Calculated properties

Within a collision-limit estimate on ωB97M(2)//PBE0-D3(BJ), the gas-phase reaction GeH3Et → GeH3 + Et (remark: not checked against measurements) is found to have a log₁₀ of the upper-bound high-pressure-limit rate coefficient in s⁻¹ at 200 °C of -16.0, a log₁₀ of the upper-bound high-pressure-limit rate coefficient in s⁻¹ at 300 °C of -9.9 and a log₁₀ of the upper-bound high-pressure-limit rate coefficient in s⁻¹ at 400 °C of -5.6. A surface O atom (bonded to 3 Hf, and to Si of the adsorbate; 1.2 Å below the adsorbate-free surface's top heavy atom) beside reacted SiH3Cl (split into SiH3 (on Hf and O) and Cl (on Hf)) on hydroxylated monoclinic HfO2(-111), with 2.3 terminal OH and 2.3 bridging OH per nm² (coverage 0.76 per nm²) was studied in PBEsol ΔSCF on r²SCAN+rVV10 geometries (remark: its lab check passed, but had no case like this; other products may be lower), where its binding energy Eb of the oxygen 1s level with respect to the vacuum level of the surface without adsorbates (calibrated to one measured line) equals 535.84 eV and its ΔBE(O 1s) vs. the substrate peak equals 0.49 eV. the gas-phase reaction Al(N(CH3)2)2Cp → AlCp + CH3N(CH3)N(CH3)CH3 was studied in PBE0-D3(BJ) (remark: not checked against measurements), where its reaction enthalpy at 298 K equals 257.4 kJ mol⁻¹ and its ΔrS at 298 K, 1 bar equals 143 J/(mol K). Zn-Hf co-doped wurtzite AlN with 8.33% Zn and 8.33% Hf on the cation sites (no applied stress, one quasirandom Al40Zn4Hf4N48 supercell, lowest-energy route found for polarity inversion of 48 f.u., path unconstrained) was studied in DFT (LDA) (remark: not checked against measurements), where its transition-state energy for polarization switching, relative to the initial polar state equals 83.7 meV per formula unit. Interstitial P in HfSiO4 (I41/amd) was studied in r²SCAN with HSE06 band edges (remark: a lower state may be missing; the host's gap may be too narrow), where its (+/-) defect level above the top of the valence band equals 4.26 eV, its (+/-) defect level below the bottom of the conduction band equals 2.99 eV, its (-/3-) defect level above the top of the valence band equals 5.18 eV and its (-/3-) defect level below the bottom of the conduction band equals 2.07 eV. A Ga atom (bonded to 4 O at 1.81 to 1.88 Å) in a-Ga-Zn-O (cation ratio Ga:Zn = 2:1) (defect-free, melt-quenched sample 2) was studied in LAK on r²SCAN geometries (remark: such values missed their lab check; a learned potential made the glass), where its ⁷¹Ga quadrupolar coupling constant C_Q equals -14.6 MHz. Within ωB97M-V/SMD//B3LYP-D4, the second transition state in the aqueous cleavage of the Si-C bond of Si(OH)3-CH3 (a cluster model of a low-k organosilicate) by F⁻ (3 further explicit waters, etchant at 1 mol/L, associative path; at this point: Si-C breaks and H transfer) is found to have a Si–C(leaving group) Wiberg bond index of 0.20, an IAO net charge q(Si) of the central atom of 1.92 e and a partial charge on the leaving carbon from intrinsic atomic orbital analysis of -1.02 e. dangling bond on a germanium atom with two Ge and one O nearest neighbors, in the vicinity of the Al2O3/Ge(001) interface (0.3 Å into the Ge from interface 2, the lower (001) face of Ge against Al2O3, total charge 0, reaction: Ge• + HF → Ge-F + H) was studied in HISS (remark: one path at one site in one model; the released atom ends up bonded, not free; not checked against measurements), where its ΔETS vs. DB⁰ + HF(g) equals 0.15 eV, its final-state energy relative to the isolated neutral dangling bond and gas-phase HF equals -0.07 eV and its ΔE(∞), reactants and products each at infinite separation equals 1.64 eV. Within transition-state theory on r²SCAN+rVV10, the reaction Ru(EtCp)2 → Ru(EtCp)* + EtCp* (Ru(EtCp)2 = bis(ethylcyclopentadienyl)ruthenium) at a full inhibitor layer of aniline (bound by aniline → C6H6N* + ½ H2; 2.0 per nm²), less one molecule per cell, on clean cobalt (0001) surface (cell footprint 1.47 nm², gas pressure set to 10 Pa) (remark: not checked against measurements; from a constrained structure, not a true saddle; the top may be a constrained point on the way into the layer; with estimated vibrations) is found to have a log10 of the attempt frequency for reaction from the adsorbed state in s⁻¹ at 250 °C of 13.1 and a log10(k/s⁻¹) from the adsorbed state at 250 °C of 6.6. Tricarbonyl(trimethylenemethane)ruthenium adsorbed on a full inhibitor layer of acetic acid (bound by AcOH → C2H3O2* + ½ H2; 5.6 per nm²), less one molecule per cell, on TiN (100), bare (1.78 nm² surface unit cell) was studied in r²SCAN+rVV10, where its shortest O–Ti distance between the molecule and the surface (O in the molecule, Ti in the surface) equals 2.29 Å, its precursor Ru height relative to the top of the undisturbed layer (highest heavy atom) equals 0.5 Å and its total Bader charge of the adsorbed molecule equals -0.03 e. Within ωB97M-V//ωB97X-D3(BJ), gaseous In(allyl) (name: (allyl)indium) is found to have an In 5p character of the excess-electron orbital in the relaxed anion of 97 % and an RMS radius of the excess-electron orbital in the relaxed anion of 2.8 Å. Within r²SCAN+SOC, Pd3NaSi2 (#44) (r2SCAN-relaxed structure, c < a < b) is found to have a ρλ along the a axis at constant λ of 33.2 ×10⁻¹⁶ Ω m², a resistivity–mean free path product for transport along b, constant-λ approximation of 25.7 ×10⁻¹⁶ Ω m², a ρ₀λ product along c (constant mean free path approximation) of 28.6 ×10⁻¹⁶ Ω m² and a ρ·λ (constant-MFP model, with ρ taken as 3/Tr σ) of 28.8 ×10⁻¹⁶ Ω m². the aqueous-phase water attack that cleaves the Si-O bond of a low-k carbon-doped oxide model (the Si(CH3)2(OH)-OSiH3 cluster) (associative mechanism, in pure water, 3 extra water molecules treated explicitly) was studied in LC-ωPBE-D3(BJ)/SMD//B3LYP-D4 (remark: this method missed its lab check), where its complexation free energy at 25 °C (reactant complex minus separated reactants) equals 16.9 kJ mol⁻¹, its Gibbs free energy change for forming the intermediate adduct from the separated reactants at 25 °C equals 130.0 kJ mol⁻¹ and its relative Gibbs energy of the post-reaction complex (25 °C, separated reactants as zero) equals 29.4 kJ mol⁻¹. N on O's site in amorphous In-Ga oxide (In:Ga = 2:1) (mean over 6 sites with 2 In + 1 Ga around the defect's anion, Fermi level at the conduction band minimum, against ½N2 and ½O2) was studied in hybrid DFT (HSE06) (remark: a learned potential made the glass; not checked against measurements, and a related check on crystals missed; a single hole may be bound too weakly), where its energy required to form the defect in charge state 0 equals 4.66 eV. the gas-phase reaction SiH3(CH2SiMe3) → SiH2 + SiMe4 was studied in r²SCAN-D4//PBE0-D3(BJ) (remark: the same calculation in ωB97M-V missed its lab check), where its one-step enthalpy of the transition state relative to the reactants at 298 K equals 272.0 kJ mol⁻¹. an isolated slab with 5 metal-atom layers built from bulk P42/nmc Hf0.5Zr0.5O2 in the (101) orientation (indices based on a 3.6 × 3.6 × 5.2 Å unit cell, alternating Hf/Zr layers, 2 NH substituted for O per 45 Å² on each side) was studied in r²SCAN+rVV10 (remark: not checked against measurements), where its E_surf (mean of both faces, relative to the crystal and free NH3 and H2O at 0 K) equals 2.21 J/m², its E − E_ref (ref.: bulk monoclinic P21/c with isolated NH3 and H2O at 0 K) equals 717.2 meV per cation, its bulk energy of the parent phase with respect to monoclinic P21/c bulk equals 94.9 meV per cation and its reaction energy ΔE per replacement of O with NH on the pristine film, consuming NH3 and releasing H2O (negative if favourable) equals 0.991 eV. Within r²SCAN-D4//ωB97X-D3(BJ), gaseous SMe (name: methanethiyl radical) is found to have an adiabatic IE of 9.08 eV. Within r²SCAN with semicore states, a Zn atom (bonded to 4 O at 1.90 to 2.03 Å) (the lower in coupling of 2 such) in amorphous 1:1:4 indium-gallium-zinc oxide (defect-free, melt-quenched sample 3) (remark: such values missed their lab check; a learned potential made the glass; the sign means little, as η is near 1) is found to have a nuclear quadrupole coupling constant C_Q of ⁶⁷Zn of -20.3 MHz. Within r²SCAN+rVV10, the etch step (*Si)SiCl3 + Cl2(g) → *SiCl + SiCl4(g) (Cl2 breaking the last Si-Si back bond; once the site has reacted with 2 Cl2; Ge in place of one of the site's Si neighbours) on Si(100) 2×1 with both atoms of every dimer bearing one Cl (surface unit cell of 1.18 nm²) (remark: includes the strain of a crowded layer) is found to have a new Si–Cl bond length in the product of 2.05 Å. Within transition-state theory on r²SCAN+rVV10, the reaction MoO2Cl2 → MoO2Cl* + Cl* at a full inhibitor layer of pyridine (bound by pyridine → pyridine*; 2.5 per nm²), less one molecule per cell, on clean ruthenium (0001) surface (cell footprint 1.57 nm², gas pressure set to 10 Pa) (remark: not checked against measurements; an upper limit; with estimated vibrations) is found to have a lg of the reactive collision probability at the surface at 400 °C of 0.0. Within HSE06 at r²SCAN's lattice, the complex formed by C replacing Si and interstitial H in β-Si3N4 (charge -3, C1 symmetry, local vibrational mode: the 3rd highest of 3 found about its light atoms, a bend or wag of H across its bond to C) (remark: further local modes may be missing) is found to have an ω_harm of 1276 cm^-1. The reaction O-H* + Hf(MeCp)2Me(OMe) → O-Hf(MeCp)2(OMe)* + CH4 (Hf(MeCp)2Me(OMe) = methoxo(methyl)bis(methylcyclopentadienyl)hafnium) at a full inhibitor layer of (dimethylamino)trimethylsilane (bound by SiMe3(NMe2) + H* → SiC3H9* + C2H7N; 2.8 per nm²), less one molecule per cell, on amorphous SiO2 with 4.1×10¹⁴ OH/cm² (cell footprint 1.45 nm², gas pressure set to 10 Pa) was studied in transition-state theory on r²SCAN+rVV10 (remark: not checked against measurements; one patch of a glass that a learned potential made; the slab has a lower form; with estimated vibrations), where its log10 of the attempt frequency for reaction from the adsorbed state in s⁻¹ at 250 °C equals 11.2 and its log10(k/s⁻¹) from the adsorbed state at 250 °C equals -0.6. Within HSE06 on r²SCAN geometries, a Ga atom (bonded to 4 O; 3.08 Å from the defect) at interstitial H (charge +1; as a hydroxyl; nearest metals In at 2.4 Å, In at 2.5 Å, In at 2.6 Å, Ga at 3.1 Å and In at 3.1 Å) in amorphous 3:1:1 indium-gallium-zinc oxide (remark: such values missed their lab check; a learned potential made the glass) is found to have a ⁷¹Ga quadrupolar coupling constant C_Q of -19.4 MHz. Within rev-vdW-DF2, the reaction Ir(cod)(Cp)* → Ir(cyclo[CCH2CH2CHCHCH2CH2CH])(Cp)* + H* on Ir(211) (cod: 1,5-cyclooctadiene) is found to have a transition-state C–H bond length for the bond being broken of 1.26 Å, an absolute value of the transition-state imaginary frequency, frozen slab of 34 cm^-1, a transition-state net Bader charge of the adsorbate of 0.52 e and a zero-point vibrational energy correction to the forward reaction barrier of -0.11 eV.